{"compound": "monoclinic ZrO₂", "space_group": "P2₁/c, #14", "system": "fluorine interstitial defect next to a substitutional gallium impurity at the zirconium site, charge -1, spin 1/2, about C1 symmetry, nucleus: F with 3 Zr at 2.15 to 2.68 Å and 3 O at 2.38 to 2.45 Å, part of the defect, 2.38 Å from the atom with the most spin", "method": "DD-PBE0 on HSE06 geometries", "remark": "this charge is never the stable one", "¹⁹F isotropic hyperfine interaction A_iso [MHz]": -6.82, "anisotropic hf coupling A_aniso of ¹⁹F (A∥ = A_iso + 2A_aniso) [MHz]": -3.06, "net unpaired spin inside the atomic Voronoi polyhedron [electrons]": 0.000}
{"compound": "sapphire (Al₂O₃)", "system": "substitutional magnesium impurity at the aluminum site next to a substitutional fluorine impurity at the oxygen site, charge +1, spin 1/2, about C1 symmetry, nucleus: F with 2 Al at 1.88 to 2.06 Å and 1 Mg at 1.93 Å, part of the defect, 4.11 Å from the atom with the most spin", "method": "PBEsol on HSE06 geometries", "remark": "HSE06, which gave the structure, may spread the hole too far; in a test radical the isotropic part was over 25% off the all-electron value", "¹⁹F isotropic hyperfine interaction A_iso [MHz]": -0.85, "anisotropic hf coupling A_aniso of ¹⁹F (A∥ = A_iso + 2A_aniso) [MHz]": 0.77}
{"compound": "β-Ga₂O₃", "space_group": "C2/m, #12", "system": "substitutional lithium impurity at the gallium site next to a substitutional fluorine impurity at the oxygen site, charge 0, spin 1/2, on the Ga site with 4 O at a mean 1.84 Å and the O site with 3 Ga at a mean 1.91 Å, about C1 symmetry, nucleus: F with 1 Li at 1.93 Å and 2 Ga at 2.02 to 2.03 Å, part of the defect, 3.01 Å from the atom with the most spin", "method": "r2SCAN on HSE06 geometries", "remark": "in a test radical the isotropic part was over 25% off the all-electron value", "¹⁹F isotropic hyperfine interaction A_iso [MHz]": -2.56, "anisotropic hf coupling A_aniso of ¹⁹F (A∥ = A_iso + 2A_aniso) [MHz]": 4.30}
{"compound": "monoclinic HfO₂", "system": "substitutional yttrium impurity at the hafnium site next to a substitutional fluorine impurity at the oxygen site, charge +1, spin 1/2, on the O site with 3 Hf at a mean 2.08 Å, about C1 symmetry, nucleus: F with 2 Hf at 2.11 to 2.26 Å and 1 Y at 2.23 Å, part of the defect, 2.82 Å from the atom with the most spin", "method": "HSE", "remark": "in a test radical the isotropic part was over 25% off the all-electron value", "¹⁹F isotropic hyperfine interaction A_iso [MHz]": 0.79, "anisotropic hf coupling A_aniso of ¹⁹F (A∥ = A_iso + 2A_aniso) [MHz]": 4.64}